* Sc3In3Ga2N8 (C2/m), neutral In vacancy (site 2 of 2), 48 atoms per supercell: PBE0 computed energy of the lowest unoccupied state relative to the highest occupied state 0.000 eV, net spin magnetic moment per cell 3 Bohr magnetons, largest on-site spin moment 0.507 Bohr magnetons
* LaZrTe3 (C2/m): r2SCAN lattice parameter a 15.82 Å, unit cell dimension b 4.185 Å, lattice parameter c 11.69 Å
* Nb6CN2 (P312), N-site F (site 2 of 2), site fraction 1/6: PBEsol+DMFT largest screened d-shell local moment in the paramagnetic phase 0.074 Bohr magnetons, highest instantaneous on-site magnetic moment of the d electrons 1.685 Bohr magnetons
* (110) Ti2TaZn surface (P4/mmm), 9.1 Å thick film: r2SCAN (remark: doubtful: the cells may differ in a second way, such as a distortion that only some of them made, so their differences needn't come from the stated change) E_vac − E_F 4.37 eV
* Sc3Ir2Sn (P4/mmm): PET-OMat-S (machine-learned potential) enthalpy of formation -0.88 eV/atom
* Y3ZrO (R-3m), Hf substituting for Zr, 1 in 7: HSE06 electronic DOS in a window of about ±0.4 eV centered on the Fermi energy 1.020 states/eV per atom
* Mg5La2Y (I4/mmm): MS-PBEl (remark: doubtful: it includes the strain energy of another functional's geometry) enthalpy of formation -0.08 eV/atom
* (110) TiTaIn2 surface (P4/mmm), 8.3 Å thick film: LDA E_vac − E_F 4.30 eV